Simulation summary

HSE12 gives a sheet of V2MnBr6 (space group C2/m) (2 layers) (remark: not the ground state) an electron affinity of 2.58 eV.